anatase-type SnO$_{2}$ | rSCAN | E$_{form}$: -1.89 eV/atom [experiment: SnO2 (cassiterite, P42/mnm): formation enthalpy = -581 kJ/mol, or -2.01 eV/atom (298 K)]
Sr$_{2}$Ti$_{2}$O$_{5}$ [Pmmm] | LDA (remark: doubtful: it includes the strain energy of another functional's geometry) | E$_{form}$: -3.44 eV/atom
TaPt$_{6}$Ga [P4/mmm] | optB88-vdW | E$_{form}$: -0.59 eV/atom
Al$_{4}$NP$_{2}$As [Pmm2] | HSE06 (remark: doubtful: it includes the strain energy of another functional's geometry) | E$_{form}$: -0.73 eV/atom
monoclinic Cu₄Pb₂SeSTe₄ [Cm] | MS-B86bl (remark: doubtful: it includes the strain energy of another functional's geometry) | E$_{form}$: -0.10 eV/atom
TiGaBr$_{6}$ [R$\bar{3}$] | r2SCAN+D3(BJ) | E$_{form}$: -1.25 eV/atom
UIrSn$_{2}$ [Immm] | r2SCAN | E$_{form}$: -0.41 eV/atom
Hg7Se6Te [R3m] | LDA (remark: doubtful: it includes the strain energy of another functional's geometry) | E$_{form}$: -0.19 eV/atom
TiIr [Pmma] | r2SCAN | E$_{form}$: -0.97 eV/atom
Co5Ni2 [C2/m] | N12 (remark: doubtful: it includes the strain energy of another functional's geometry) | E$_{form}$: 0.01 eV/atom
Y$_{5}$As [R$\bar{3}$m] | HSE06 | E$_{form}$: -0.49 eV/atom
Zr$_{3}$TiPt$_{4}$Pd$_{8}$ [I4/mmm] | PET-OMat-S (machine-learned potential) | E$_{form}$: -0.86 eV/atom
Mg$_{2}$ZnGeO$_{4}$ [C2/m] | RPA@r2SCAN | E$_{form}$: -1.98 eV/atom
Co$_{2}$Rh$_{2}$NiAg [Amm2] | SevenNet-0 (machine-learned potential) | E$_{form}$: 0.22 eV/atom
In$_{4}$Al$_{2}$NAs$_{5}$ [Pm] | HSE06 (remark: doubtful: it includes the strain energy of another functional's geometry) | E$_{form}$: -0.29 eV/atom
CaInF$_{6}$ [Fm$\bar{3}$m] | PBEsol | E$_{form}$: -2.58 eV/atom
Mo$_{2}$CrN [P6$_{3}$/mmc] | optPBE-vdW (remark: doubtful: it includes the strain energy of another functional's geometry) | E$_{form}$: 0.10 eV/atom
Ca5Cd4Sn [P4/mmm] | PBEsol | E$_{form}$: -0.43 eV/atom
In$_{2}$B$_{2}$As$_{3}$Sb [Fmm2] | RPA@r2SCAN | E$_{form}$: 0.17 eV/atom
NaLi$_{2}$AgI$_{4}$ [Aem2] | HSE06 | E$_{form}$: -1.19 eV/atom
monoclinic potassium rubidium copper bromide KRb₅Cu₂Br₄ [C2/m] | PBEsol | E$_{form}$: -0.99 eV/atom
PtFe$_{2}$Ni$_{5}$ [Cmmm] | PET-OMat-S (machine-learned potential) | E$_{form}$: -0.10 eV/atom
EuMg5 [Cmmm] | HSE06 (remark: not the ground state) | E$_{form}$: -0.01 eV/atom
CaMg$_{2}$S$_{3}$ [C2/c] | PET-OMAD-S (machine-learned potential) | E$_{form}$: -1.71 eV/atom
Sc$_{2}$Bi$_{2}$Sb$_{2}$Se$_{9}$ [Cm] | PET-OMAD-S+D3(BJ) (machine-learned potential) | E$_{form}$: -0.76 eV/atom
Cd$_{5}$Hg$_{3}$S$_{7}$Te [Cm] | r2SCAN | E$_{form}$: -0.53 eV/atom
Zr$_{2}$S$_{3}$Se [Cm] | rVV10 | E$_{form}$: -1.27 eV/atom
NaIn$_{2}$Br$_{3}$ [Immm] | GAM | E$_{form}$: -1.05 eV/atom
Zr4Cu4Si3Ge [Pm] | WC (remark: doubtful: it includes the strain energy of another functional's geometry) | E$_{form}$: -0.71 eV/atom
RuRhNiIr [Cmm2] | HSE06 | E$_{form}$: 0.40 eV/atom
PbHg4S3Te2 [I4/mmm] | r2SCAN | E$_{form}$: -0.14 eV/atom
Ti$_{5}$AgIn$_{4}$ [P4/mmm] | PET-OMat-S (machine-learned potential) | E$_{form}$: -0.11 eV/atom